According to harmonic transition-state theory on r2SCAN+rVV10//rev-vdW-DF2, HCN* → CN* + H* on Al-precovered Al/Co-terminated CoAl(110) (14.3 Al/nm²) (0.91 nm² cell) (remark: the same calculation in rev-vdW-DF2 missed its lab check on clean surfaces' barriers; the slab's lower magnetic state isn't used) has a log10 of the forward rate constant in s⁻¹ (200 °C) of 0.5, a log10 of the forward rate constant in s⁻¹ (300 °C) of 2.9, a log10 of the forward rate constant in s⁻¹ (400 °C) of 4.6, a log10 of the backward rate constant in s⁻¹ (300 °C, per site at unit coverages) of -0.1 and a log10 of the reaction probability per collision from the gas (300 °C) of -0.3.

At the harmonic transition-state theory on RPBE//rev-vdW-DF2 level, F atom transfer from adsorbed SiH$_{2}$F$_{2}$ to the Si-terminated Mo$_{5}$Si$_{3}$(110) surface, leaving SiH$_{2}$F* (remark: it probably has a faster way to split) shows a log10 of the forward rate constant in s⁻¹ (200 °C) of -2.9, a log10 of the forward rate constant in s⁻¹ (300 °C) of -0.2, a log10 of the forward rate constant in s⁻¹ (400 °C) of 1.7, a log10 of the backward rate constant in s⁻¹ (300 °C, per site at unit coverages) of -0.7 and a log10 of the reaction probability per collision from the gas (300 °C) of -12.3.

At the harmonic transition-state theory on optB88-vdW//rev-vdW-DF2 level, the reaction Al(N(CH3)2)I* → Al(N(CH3)2)* + I* on Al/Cu-terminated η2-CuAl(001) (axes b < c < a) (remark: the same calculation in rev-vdW-DF2 missed its lab check on barriers) shows a log10 of the forward rate constant in s⁻¹ (200 °C) of 8.1, a log10 of the forward rate constant in s⁻¹ (300 °C) of 8.8, a log10 of the forward rate constant in s⁻¹ (400 °C) of 9.4 and a log10 of the backward rate constant in s⁻¹ (300 °C, per site at unit coverages) of 9.6.

According to harmonic transition-state theory on optB88-vdW//rev-vdW-DF2, the reaction IrCp(CO)2* → Ir(CO)2* + (Cp)* on Ir(111) precovered with 1.9 (Cp) per nm² (1.61 nm² cell) (remark: the same calculation in rev-vdW-DF2 missed its lab check on clean surfaces' barriers; an adsorbate's ring lies on the surface, and has nearly left its metal; the layer has a lower arrangement that the search missed; may be too fast, as any rise to the separated fragments isn't counted) has a log10 of the forward rate constant in s⁻¹ (200 °C) of 7.8, a log10 of the forward rate constant in s⁻¹ (300 °C) of 8.9 and a log10 of the forward rate constant in s⁻¹ (400 °C) of 9.7.

At the harmonic transition-state theory on RPBE//rev-vdW-DF2 level, RuH(PF$_{3}$)$_{3}$* → Ru(PF$_{3}$)$_{3}$* + H* on Al/Ru-terminated RuAl(110) (remark: the saddle has no imaginary mode on a rigid slab) shows a log10 of the forward rate constant in s⁻¹ (200 °C) of 12.5, a log10 of the forward rate constant in s⁻¹ (300 °C) of 12.6, a log10 of the forward rate constant in s⁻¹ (400 °C) of 12.6 and a log10 of the backward rate constant in s⁻¹ (300 °C, per site at unit coverages) of 11.5.

According to harmonic transition-state theory on optB88-vdW//rev-vdW-DF2, the reaction Si2H6* → SiH3SiH2* + H* on Si-terminated CoSi2(111) precovered with 2.7 Me-amd per nm² (1.49 nm² cell, Me-amd: N,N'-dimethylacetamidinate) (remark: the same calculation in rev-vdW-DF2 missed its lab check on clean surfaces' barriers; the layer has a lower arrangement that the search missed) has a log10 of the forward rate constant in s⁻¹ (200 °C) of 2.1, a log10 of the forward rate constant in s⁻¹ (300 °C) of 3.7, a log10 of the forward rate constant in s⁻¹ (400 °C) of 4.9 and a log10 of the reaction probability per collision from the gas (300 °C, if the layer doesn't block it) of -3.6.

At the harmonic transition-state theory on optB88-vdW//rev-vdW-DF2 level, the reaction MoOCl* → MoO* + Cl* on Mo/Si-terminated tetragonal MoSi2(110) (remark: the same calculation in rev-vdW-DF2 missed its lab check on barriers) shows a log10 of the forward rate constant in s⁻¹ (200 °C) of -6.5, a log10 of the forward rate constant in s⁻¹ (300 °C) of -3.2, a log10 of the forward rate constant in s⁻¹ (400 °C) of -0.8 and a log10 of the backward rate constant in s⁻¹ (300 °C, per site at unit coverages) of 7.2.

At the harmonic transition-state theory on rev-vdW-DF2 level, the reaction Rh(acac)(cod)* → Rh(cyclo[CH2CH2CHCHCH2CHCHCH])(acac)* + H* on Rh(111) precovered with 7.6 O per nm² (1.57 nm² cell, acac: acetylacetonate, cod: 1,5-cyclooctadiene) (remark: this method missed its lab check on clean surfaces' barriers; the layer rearranges into a higher form than its reference, and a lower one may exist; the layer has a lower arrangement that the search missed; the search may have missed a lower arrangement of the layer; may be too fast, as any rise to the separated fragments isn't counted) shows a log10 of the forward rate constant in s⁻¹ (200 °C) of -3.5, a log10 of the forward rate constant in s⁻¹ (300 °C) of -0.6 and a log10 of the forward rate constant in s⁻¹ (400 °C) of 1.4.

According to harmonic transition-state theory on optB88-vdW//rev-vdW-DF2, the reaction MoO2(acac)2* → MoO2(CH3C(O)CC(CH3)O)(acac)* + H* on Mo(110) precovered with 14.3 Al per nm² (1.75 nm² cell, acac: acetylacetonate) (remark: the same calculation in rev-vdW-DF2 missed its lab check on clean surfaces' barriers; the barrier may be too high, as the path starts above the reactants' lowest state; may be too fast, as any rise to the separated fragments isn't counted) has a log10 of the forward rate constant in s⁻¹ (200 °C) of 3.2, a log10 of the forward rate constant in s⁻¹ (300 °C) of 5.0, a log10 of the forward rate constant in s⁻¹ (400 °C) of 6.3 and a log10 of the reaction probability per collision from the gas (300 °C) of 0.0.

At the harmonic transition-state theory on rev-vdW-DF2 level, the surface step SiH$_{3}$Cl* → SiH$_{3}$* + Cl* on the Ni termination of δ-Ni$_{2}$Si(100) (cell axes b < a < c) covered beforehand with 2.9 PF$_{3}$ per nm² (1.05 nm² cell) (remark: this method missed its lab check on clean surfaces' barriers; an adsorbed state may be short-lived; it may split as it lands; the barrier may be too high, as the path starts above the reactants' lowest state; the layer rearranges into a higher form than its reference, and a lower one may exist) shows a log10 of the forward rate constant in s⁻¹ (200 °C) of 5.9, a log10 of the forward rate constant in s⁻¹ (300 °C) of 7.1 and a log10 of the forward rate constant in s⁻¹ (400 °C) of 7.9.

According to harmonic transition-state theory on RPBE//rev-vdW-DF2, the reaction Ru(PhEt)(chd)* → Ru(PhEt)* + chd* on Ru(10-15) precovered with 5.9 CO per nm² (1.69 nm² cell, PhEt: ethylbenzene, chd: 1,3-cyclohexadiene) (remark: a bond is so stretched that an adsorbate may be little more than its pieces; an adsorbate's ring lies on the surface, and has nearly left its metal; the barrier may be far too high, as the path may not begin at the reactant's lowest pose; the barrier may be far too high, as the top wasn't joined to the reactant; no saddle, as the path falls straight to the products; may be too fast, as any rise to the separated fragments isn't counted; the reactant is unbound in this method, so this means little) has a log10 of the forward rate constant in s⁻¹ (200 °C) of 9.3, a log10 of the forward rate constant in s⁻¹ (300 °C) of 10.0 and a log10 of the forward rate constant in s⁻¹ (400 °C) of 10.5.

According to harmonic transition-state theory on rev-vdW-DF2, CH$_{3}$NH$_{2}$* → CH$_{3}$NH* + H* on Si/Ti-terminated Ti$_{5}$Si$_{3}$(0001) (remark: this method missed its lab check on barriers; the program warned about an electronic state) has a log10 of the forward rate constant in s⁻¹ (200 °C) of 7.3, a log10 of the forward rate constant in s⁻¹ (300 °C) of 8.2, a log10 of the forward rate constant in s⁻¹ (400 °C) of 8.9, a log10 of the backward rate constant in s⁻¹ (300 °C, per site at unit coverages) of -8.0 and a log10 of the reaction probability per collision from the gas (300 °C) of 0.0.

According to harmonic transition-state theory on r2SCAN+rVV10//rev-vdW-DF2, Cl transfer to the surface (SiCl$_{4}$* → SiCl$_{3}$* + Cl*) on the Si-terminated TaSi$_{2}$(10$\bar{1}$2) slab with a preadsorbed I layer of 6.5 atoms nm⁻² (1.53 nm² cell) (remark: the same calculation in rev-vdW-DF2 missed its lab check on clean surfaces' barriers; the surface itself rearranges; an adsorbed state may be short-lived; the barrier may be too high, as the path starts above the reactants' lowest state; the layer rearranges into a higher form than its reference, and a lower one may exist; the search may have missed a lower arrangement of the layer; DFT didn't follow the whole path; may be too fast, as any rise to the separated fragments isn't counted) has a log10 of the forward rate constant in s⁻¹ (200 °C) of -22.9, a log10 of the forward rate constant in s⁻¹ (300 °C) of -16.8 and a log10 of the forward rate constant in s⁻¹ (400 °C) of -12.5.

According to harmonic transition-state theory on r2SCAN+rVV10//rev-vdW-DF2, CH$_{2}$C(CH$_{2}$)N* → CH$_{2}$C(CH)N* + H* on the Ni/Si-terminated NiSi(010) surface (lattice parameters b < a < c) (remark: the same calculation in rev-vdW-DF2 missed its lab check on barriers; the surface itself rearranges) has a log10 of the forward rate constant in s⁻¹ (200 °C) of 1.2, a log10 of the forward rate constant in s⁻¹ (300 °C) of 3.2, a log10 of the forward rate constant in s⁻¹ (400 °C) of 4.7 and a log10 of the backward rate constant in s⁻¹ (300 °C, per site at unit coverages) of 6.7.

According to harmonic transition-state theory on RPBE//rev-vdW-DF2, the reaction TiBr4* + SiCl3* → TiBr3* + SiBrCl3* on Si/Ti-terminated C54-TiSi2(131) (axes a < b < c) (remark: further bonds break past the saddle) has a log10 of the forward rate constant in s⁻¹ (200 °C, per site at unit coverages) of 3.2, a log10 of the forward rate constant in s⁻¹ (300 °C, per site at unit coverages) of 5.1 and a log10 of the forward rate constant in s⁻¹ (400 °C, per site at unit coverages) of 6.5.

According to harmonic transition-state theory on rev-vdW-DF2, the reaction Mo(HN(CH3)2)(N(CH3)2)2(NH2)* → Mo(N(CH3)2)2(NH2)* + HN(CH3)2* on Mo/N-terminated β-Mo2N(001) (remark: this method missed its lab check on barriers; the program warned about an electronic state; only an estimate, as no saddle converged) has a log10 of the forward rate constant in s⁻¹ (200 °C) of 5.1, a log10 of the forward rate constant in s⁻¹ (300 °C) of 6.7, a log10 of the forward rate constant in s⁻¹ (400 °C) of 7.7 and a log10 of the backward rate constant in s⁻¹ (300 °C, per site at unit coverages) of 0.6.

According to harmonic transition-state theory on optB88-vdW//rev-vdW-DF2, Al(CH$_{3}$CH(CH$_{2}$)CH$_{3}$)Cl* → AlCl* + CH$_{3}$CH(CH$_{2}$)CH$_{3}$* on the Al-terminated Ni$_{2}$Al$_{3}$(10$\bar{1}$1) surface (remark: the same calculation in rev-vdW-DF2 missed its lab check on barriers; the barrier may be too low, as DFT didn't follow the whole path) has a log10 of the forward rate constant in s⁻¹ (200 °C) of 7.8, a log10 of the forward rate constant in s⁻¹ (300 °C) of 8.6, a log10 of the forward rate constant in s⁻¹ (400 °C) of 9.2 and a log10 of the backward rate constant in s⁻¹ (300 °C, per site at unit coverages) of 4.7.

At the harmonic transition-state theory on rev-vdW-DF2 level, Nb(CH$_{3}$)$_{3}$Cl$_{2}$* → Nb(CH$_{3}$)$_{3}$Cl* + Cl* over Si-terminated NbSi$_{2}$(10$\bar{1}$2) in the presence of 6.5 CH$_{3}$ per nm² (1.53 nm² cell) (remark: this method missed its lab check on clean surfaces' barriers; the surface itself rearranges; the barrier may be far too high, as the path may not begin at the reactant's lowest pose; the layer rearranges into a higher form than its reference, and a lower one may exist; may include a further rebuilding of the surface; no saddle was found on the path; may be too fast, as any rise to the separated fragments isn't counted) shows a log10 of the forward rate constant in s⁻¹ (200 °C) of -10.0, a log10 of the forward rate constant in s⁻¹ (300 °C) of -6.6 and a log10 of the forward rate constant in s⁻¹ (400 °C) of -4.3.

According to harmonic transition-state theory on r2SCAN+rVV10//rev-vdW-DF2, the reaction Si2Cl6* → 2 SiCl3* on Co/Si-terminated CoSi(100) precovered with 1.9 (Cp) per nm² (1.56 nm² cell) (remark: the same calculation in rev-vdW-DF2 missed its lab check on clean surfaces' barriers; the barrier may be far too high, as the path may not begin at the reactant's lowest pose; the slab's lower magnetic state isn't used; may be too fast, as any rise to the separated fragments isn't counted) has a log10 of the forward rate constant in s⁻¹ (200 °C) of -3.2, a log10 of the forward rate constant in s⁻¹ (300 °C) of -0.4, a log10 of the forward rate constant in s⁻¹ (400 °C) of 1.6 and a log10 of the reaction probability per collision from the gas (300 °C, if the layer doesn't block it) of -1.2.

At the harmonic transition-state theory on r2SCAN+rVV10//rev-vdW-DF2 level, the reaction AlH2(Cp)* → AlH(Cp)* + H* on Al/Cu-terminated θ-CuAl2(101) (remark: the same calculation in rev-vdW-DF2 missed its lab check on barriers; an earlier saddle may be higher) shows a log10 of the forward rate constant in s⁻¹ (200 °C) of 11.8, a log10 of the forward rate constant in s⁻¹ (300 °C) of 11.8, a log10 of the forward rate constant in s⁻¹ (400 °C) of 11.9, a log10 of the backward rate constant in s⁻¹ (300 °C, per site at unit coverages) of 8.2 and a log10 of the reaction probability per collision from the gas (300 °C) of 0.0.

According to harmonic transition-state theory on r2SCAN+rVV10//rev-vdW-DF2, the reaction Ti(CH3)(NH2)Cp2* → Ti(CH3)Cp2* + NH2* on N/Ti-terminated TiN(100) (remark: the same calculation in rev-vdW-DF2 missed its lab check on barriers; the barrier may be too low, as DFT didn't follow the whole path) has a log10 of the forward rate constant in s⁻¹ (200 °C) of 3.6, a log10 of the forward rate constant in s⁻¹ (300 °C) of 5.4, a log10 of the forward rate constant in s⁻¹ (400 °C) of 6.7 and a log10 of the backward rate constant in s⁻¹ (300 °C, per site at unit coverages) of 3.1.

According to harmonic transition-state theory on r2SCAN+rVV10//rev-vdW-DF2, the reaction ZrCp2* → Zr(Cp)* + (Cp)* on Al-terminated D023-ZrAl3(110) (remark: the same calculation in rev-vdW-DF2 missed its lab check on barriers; the saddle is mainly another motion than the bond's breaking) has a log10 of the forward rate constant in s⁻¹ (200 °C) of 9.0, a log10 of the forward rate constant in s⁻¹ (300 °C) of 9.8, a log10 of the forward rate constant in s⁻¹ (400 °C) of 10.3 and a log10 of the backward rate constant in s⁻¹ (300 °C, per site at unit coverages) of 5.5.

According to harmonic transition-state theory on rev-vdW-DF2, Cl loss from Al(CH$_{3}$)$_{2}$Cl* to give Al(CH$_{3}$)$_{2}$* and Cl* on the Al-terminated (110) facet of Al$_{3}$Ta already carrying 17.2 Al adatoms per nm² (1.4 nm² cell) (remark: this method missed its lab check on clean surfaces' barriers) has a log10 of the forward rate constant in s⁻¹ (200 °C) of 10.3, a log10 of the forward rate constant in s⁻¹ (300 °C) of 10.6, a log10 of the forward rate constant in s⁻¹ (400 °C) of 10.8, a log10 of the backward rate constant in s⁻¹ (300 °C, per site at unit coverages) of 11.1 and a log10 of the reaction probability per collision from the gas (300 °C) of 0.0.

At the harmonic transition-state theory on optB88-vdW//rev-vdW-DF2 level, Hf(NH$_{2}$)Br$_{4}$* → Hf(NH$_{2}$)Br$_{3}$* + Br* on Hf/N-terminated HfN(100) (remark: the same calculation in rev-vdW-DF2 missed its lab check on barriers) shows a log10 of the forward rate constant in s⁻¹ (200 °C) of 7.6, a log10 of the forward rate constant in s⁻¹ (300 °C) of 8.5, a log10 of the forward rate constant in s⁻¹ (400 °C) of 9.1 and a log10 of the backward rate constant in s⁻¹ (300 °C, per site at unit coverages) of 2.8.

According to harmonic transition-state theory on RPBE//rev-vdW-DF2, CH$_{3}$N(CH)CH(ads) → CH$_{3}$NCH(ads) + CH(ads) on Pt(111) has a log10 of the forward rate constant in s⁻¹ (200 °C) of 3.8, a log10 of the forward rate constant in s⁻¹ (300 °C) of 5.6, a log10 of the forward rate constant in s⁻¹ (400 °C) of 6.9 and a log10 of the backward rate constant in s⁻¹ (300 °C, per site at unit coverages) of 1.5.

At the harmonic transition-state theory on r2SCAN+rVV10//rev-vdW-DF2 level, the reaction RhF6* → RhF5* + F* on Si-terminated MnP-type RhSi(011) (axes b < a < c) precovered with 7.6 CH3 per nm² (1.58 nm² cell) (remark: the same calculation in rev-vdW-DF2 missed its lab check on clean surfaces' barriers; the layer rearranges into a higher form than its reference, and a lower one may exist; the search may have missed a lower arrangement of the layer; may be too fast, as any rise to the separated fragments isn't counted) shows a log10 of the forward rate constant in s⁻¹ (200 °C) of 9.5, a log10 of the forward rate constant in s⁻¹ (300 °C) of 10.1 and a log10 of the forward rate constant in s⁻¹ (400 °C) of 10.4.

According to harmonic transition-state theory on r2SCAN+rVV10//rev-vdW-DF2, the reaction SiH3F* → SiH3* + F* on Si-terminated HfSi(210) (axes b < c < a) (remark: the same calculation in rev-vdW-DF2 missed its lab check on barriers) has a log10 of the forward rate constant in s⁻¹ (200 °C) of 6.6, a log10 of the forward rate constant in s⁻¹ (300 °C) of 7.7, a log10 of the forward rate constant in s⁻¹ (400 °C) of 8.5, a log10 of the backward rate constant in s⁻¹ (300 °C, per site at unit coverages) of 5.0 and a log10 of the reaction probability per collision from the gas (300 °C) of 0.0.

According to harmonic transition-state theory on r2SCAN+rVV10//rev-vdW-DF2, F atom transfer from adsorbed AlH$_{2}$F to the Al-terminated NiAl(100) surface, leaving AlH$_{2}$* (remark: the same calculation in rev-vdW-DF2 missed its lab check on barriers) has a log10 of the forward rate constant in s⁻¹ (200 °C) of 7.6, a log10 of the forward rate constant in s⁻¹ (300 °C) of 8.4, a log10 of the forward rate constant in s⁻¹ (400 °C) of 9.0, a log10 of the backward rate constant in s⁻¹ (300 °C, per site at unit coverages) of 6.9 and a log10 of the reaction probability per collision from the gas (300 °C) of 0.0.

According to harmonic transition-state theory on optB88-vdW//rev-vdW-DF2, the reaction Ti(CH3)Cl3* + AlI2* → Ti(CH3)Cl2* + AlClI2* on Al-terminated Al3Ti(110) (remark: the same calculation in rev-vdW-DF2 missed its lab check on barriers) has a log10 of the forward rate constant in s⁻¹ (200 °C, per site at unit coverages) of 8.4, a log10 of the forward rate constant in s⁻¹ (300 °C, per site at unit coverages) of 9.2, a log10 of the forward rate constant in s⁻¹ (400 °C, per site at unit coverages) of 9.8 and a log10 of the backward rate constant in s⁻¹ (300 °C, per site at unit coverages) of 11.1.

According to harmonic transition-state theory on RPBE//rev-vdW-DF2, the reaction Ni(CO)2* → Ni(CO)* + CO* on Si-terminated NiSi2(111) precovered with 15.6 Ni per nm² (1.15 nm² cell) has a log10 of the forward rate constant in s⁻¹ (200 °C) of 5.6, a log10 of the forward rate constant in s⁻¹ (300 °C) of 6.8, a log10 of the forward rate constant in s⁻¹ (400 °C) of 7.6 and a log10 of the backward rate constant in s⁻¹ (300 °C, per site at unit coverages) of 6.8.

According to harmonic transition-state theory on optB88-vdW//rev-vdW-DF2, the elementary step SiH$_{3}$CH$_{3}$* → SiH$_{2}$CH$_{3}$* + H* on the Si termination of tetragonal WSi$_{2}$(112) at 6.4 nm⁻² Br precoverage (1.24 nm² cell) (remark: the same calculation in rev-vdW-DF2 missed its lab check on clean surfaces' barriers; the surface itself rearranges; the layer has a lower arrangement that the search missed) has a log10 of the forward rate constant in s⁻¹ (200 °C) of -0.9, a log10 of the forward rate constant in s⁻¹ (300 °C) of 0.9 and a log10 of the forward rate constant in s⁻¹ (400 °C) of 2.2.